Calculated properties

Task: estimate the HSE06 result for B19 TiNi in Pmma.
Answer: density of electronic states g(E) within roughly 0.2 eV on either side of the Fermi level 0.420 states/eV per atom and average Fermi velocity 4.469 10⁵ m/s

Task: estimate the TPSS result for BaMgAu2Sn intermetallic in I-4m2, no. 119.
Answer: density of electronic states g(E) within roughly 0.2 eV on either side of the Fermi level 0.526 states/eV per atom

Q: What does r2SCAN give for zirconium gold arsenide (Zr2AuAs4) in P-4m2, no. 115?
A: The density of electronic states g(E) within roughly 0.2 eV on either side of the Fermi level is 0.208 states/eV per atom.

Q: What does PBEsol give for potassium lanthanum ruthenium oxide (K2LaRuO6) in Fm-3m, no. 225?
A: The density of electronic states g(E) within roughly 0.2 eV on either side of the Fermi level is 0.447 states/eV per atom, the G_Hill is 45.10 GPa, the VRH Young's modulus is 119.6 GPa, the elastic modulus C11 is 244.2 GPa, the elastic modulus C12 is 49.59 GPa and the elastic modulus C44 is 25.39 GPa.